DFT results

formula & space group & system & theory & remark & result \\
\hline
tetragonal Lu$_2$AuO$_2$ & I4/mmm & - & MACE-MPA-0 (machine-learned potential) & doubtful: it relaxed to a cell whose proportions differ from the given one's by over 8% & compression modulus 69 GPa \\
hexagonal Ta$_2$NbN$_3$ & P$\bar{6}$2c & - & HSE & - & lowest optical phonon frequency at Γ (imaginary shown as negative) 157.4 cm-1 \\
hexagonal LiAuGe$_2$ & P$\bar{6}$m2 & - & r²SCAN & - & ρ$_{calc}$ 4.370 g/cc; mean nearest-neighbour distance 2.395 angstrom; lattice parameter along the a axis 4.714 angstrom; c-axis length 6.892 angstrom; mean first-shell distance ⟨R⟩ for the Ge site 2.139 angstrom \\
orthorhombic MnFeCo$_6$B$_4$ & Amm2 & - & GGA-PBEsol & - & total magnetic moment per atom 0.83 μB per atom \\
Li3AgSn2O6 & P21 & - & GGA-PBEsol & doubtful & direction-averaged hole mass m$_h$ (harmonic mean) 5.119 m₀ \\
cubic LiScCu$_4$ & F$\bar{4}$3m & - & BEEF-vdW & - & E$_{form}$ -0.16 eV atom⁻¹ \\
tetragonal MnCuZn$_6$ & P4/mmm & (001) in-plane biaxial strain of +2%, no out-of-plane cell relaxation & PBEsol+DMFT & - & long-time d-shell moment in the paramagnet (maximum over sites) 2.887 μB; maximum instantaneous local moment of a d shell 3.119 μB \\
rhombohedral LaY$_2$Si$_6$ & R$\bar{3}$m & - & r2SCAN-L & - & atomic volume 19.9 Å^3/atom \\